First-principles data

Within HSE, Si on Se's site in wurtzite CdSe [P63mc] is found to have a nearest-neighbor Si-Se distance (charge state +4) of 2.47 angstrom, a Si off-site displacement, q = +4 of 3.23 angstrom, a nearest-neighbor Si-Se distance (charge state +3) of 2.33 angstrom, a Si off-site displacement, q = +3 of 2.06 angstrom, a nearest-neighbor Si-Se distance (charge state +2) of 2.39 angstrom and a Si off-site displacement, q = +2 of 1.93 angstrom.
The reaction O-Hf(MeCp)2(OMe)* + NH3 → O-Hf(MeCp)2(NH2)* + MeOH (co-reactant's ligand exchange; following O-H* + Hf(MeCp)2Me(OMe) → O-Hf(MeCp)2(OMe)* + CH4; the grafted Hf is bonded to one O of the surface) on α-cristobalite SiO2(101) terminated by 4.9 non-geminal single silanol groups per nm² (periodic surface cell, 1.63 nm²) was studied in RPBE//r2SCAN+rVV10 (remark: r2SCAN+rVV10 missed its lab check on barriers; a higher saddle may lie on the way; a lower path may exist), where its forward reaction barrier from the adsorbed state equals 1.71 eV, its transition-state energy relative to the separated reactants equals 1.57 eV and its reverse activation barrier with an intermediate as starting state equals 1.18 eV.
the gas-phase dissociative ionization e⁻ + SbH2(NEtMe) → SbH(NEtMe)⁺ + H + 2 e⁻ was studied in CCSD(T)//ωB97X-D3(BJ) (remark: not checked against measurements), where its 0 K thermochemical limit for the reaction equals 9.20 eV.
Within r²SCAN, an O atom (bonded to 1 In, 1 Ga and 1 Zn; to 1 In, 1 Ga and 2 Zn without the defect; 1.74 Å from the defect) at an O vacancy (charge +2; the missing O was bonded to 1 In, 1 Ga and 1 Zn; nearest metals Ga at 1.9 Å, In at 2.1 Å, Zn at 2.3 Å, Zn at 3.2 Å and Zn at 3.3 Å) in amorphous In-Ga-Zn oxide (In:Ga:Zn = 1:1:4) (remark: not checked against measurements; a learned potential made the glass; includes a lasting rearrangement of the glass; without the cell's charged background, about 0.2 eV higher per unit of positive charge; with the core hole its sign may differ) is found to have an O 1s binding energy shift in the initial-state approximation, relative to the O mean in the pristine film of 0.22 eV and an initial-state contribution to the O 1s binding energy shift, referenced to the same atom with no defect present of 0.18 eV.
The reaction Si-O + HCl → Si-Cl + H-O of one molecule with one Si-O bond in amorphous Si2N2O (at one 1.6 Å bond picked as typical, with the attacked Si bonded to 3 O and 1 N, and the leaving O to 2 Si at an angle of 145° to the bond) was studied in r2SCAN on r2SCAN+rVV10 geometries (remark: not checked against measurements; a learned potential made the glass), where its E(pre-reaction complex) − E(empty glass) − E(free molecule) equals 2.37 eV.
hydrolytic Si–Br bond cleavage by aqueous acid (H3O⁺) in the SiH(SiH3)2–Br cluster model of halogen-etched Si (with 3 extra explicit water molecules and 1 M etchant, via an associative route) was studied in PBE0-D3(BJ)/SMD//B3LYP-D4 (remark: this method missed its lab check; probably too high, as the hydronium must stay beside the bond), where its free energy of activation ΔG_act (25 °C, max. rise from reactants or any prior minimum) equals 56.9 kJ/mol and its decadic logarithm of the Eyring–Polanyi rate per bond in s⁻¹ at 25 °C with etchant at 1 mol dm⁻³ equals 2.8.
Within ωB97M-V//ωB97X-D3(BJ), the gas-phase reaction YCl2(SH)⁻ → YCl(SH) + Cl⁻ (remark: not checked against measurements) is found to have a D(0 K) of 3.18 eV.
oxygen interstitial defect in amorphous In-Ga-Zn oxide of metal composition In:Ga:Zn = 1:3:2 (site average) was studied in HSE06 (relaxed in HSE06) (remark: a learned potential made the glass; not checked against measurements, and a related check on crystals missed), where its correlation energy U equals -0.82 eV.
TiP-type HfP (r2SCAN-relaxed structure) was studied in LAK + Boltzmann transport with a constant mean free path (remark: the same calculation in r2SCAN missed its lab check), where its apparent carrier density 1/(e·abs(⟨R_H⟩)) at 295 K equals 0.565 ×10²² cm⁻³ and its μ_Hall/ℓ (T = 295 K, MFP ℓ in nm) equals 4.36 cm²/Vs.
Within r²SCAN, H at an interstitial site paired with a N-on-O substitution in bixbyite In2O3 (lowest-energy configuration for each charge state) (remark: not checked against measurements) is found to have a relaxation volume ΔV_rel of the 0 charge state of 3.5 Å^3, a minimum dE_f/dε over defect orientations for biaxial tensile strain in the (001) plane, charge state 0 of -51 meV/%, a biaxial strain coefficient of the defect formation energy ((001) plane, tensile positive), highest value over all orientations, charge state 0 of -19 meV/%, a lowest slope of formation energy vs. tensile strain among defect orientations, uniaxial stress along [110], charge 0 of -20 meV/% and a strain sensitivity of the defect formation energy under [110] uniaxial tensile stress, signed maximum over orientations (q = 0) of 0 meV/%.
Within HSE, interstitial Si in beta-Si3N4 [P63/m] (net spin 0 μB at charge +2 and 1 μB at charge +1) (remark: such energies were too low in their lab check) is found to have a vertical emission energy for radiative capture of an electron by the defect in charge state +2 of 2.81 eV, an optical ionization energy (vertical) for electron detrapping from charge +1 of 4.29 eV, an E_em^vert (h⁺ capture, initial q = +1) of 1.48 eV and a Franck-Condon photoionization energy for hole release from charge +2 of 2.95 eV.
Within r2SCAN+rVV10, one Ne atom on free-standing pristine monolayer 1T-PtSe2 (at the transition state for permeation) (remark: bonds of the sheet break open; within the noise) is found to have a frozen-sheet imaginary wave number ν̃‡ along the reaction coordinate of 59 cm^-1.
the acac-release step SiH3OC(CH3)(CHC(CH3)(O))* ⟶ acac* + SiH3* at the Mo(110) surface (acac: acetylacetonate) was studied in optB88-vdW//rev-vdW-DF2 (remark: the same calculation in rev-vdW-DF2 missed its lab check; a lower, chelated state may have been missed; it probably has a faster way to split), where its forward activation barrier from the adsorbed reactant equals 0.26 eV.
Within LAK on r2SCAN geometries, an O atom (bonded to 1 In, 1 Ga and 3 Zn; to 1 In, 1 Ga and 2 Zn without the defect; 2.91 Å from the defect) at an O vacancy (charge 0; the missing O was bonded to 1 In, 1 Ga and 2 Zn; nearest metals Ga at 1.7 Å, Zn at 1.7 Å, In at 1.8 Å, Zn at 2.3 Å and In at 3.4 Å) in a-InGaZnO (In:Ga:Zn = 1:1:2) (remark: such values missed their lab check; a learned potential made the glass) is found to have a ¹⁷O quadrupole coupling constant (C_Q) of -0.98 MHz.
Within r2SCAN with HSE06 band edges + a polaron self-interaction correction, an Al-on-Sc substitution in cubic Sc2O3 [Ia-3] (8a site, 6-fold coordinated by O, average neighbour distance 2.12 Å, at the chemical potentials giving the lowest formation energy, μ_Al = -6.63 eV and μ_Sc = -8.01 eV referenced to the elements) (remark: not checked against measurements) is found to have an E_form at the VBM (q = +1) of -0.03 eV.
the gas-phase abstraction Ru(dmpd)2 + OH → Ru(CH3C(CH2)CHC(CH2)CH2)(dmpd) + H2O (dmpd: 2,4-dimethylpentadienyl) was studied in PBE0-D3(BJ)//ωB97X-D3(BJ) (remark: the same calculation in ωB97M-V missed its lab check on activation energies), where its enthalpy of the doublet transition state relative to the separated reactants at 298 K equals -28.8 kJ/mol.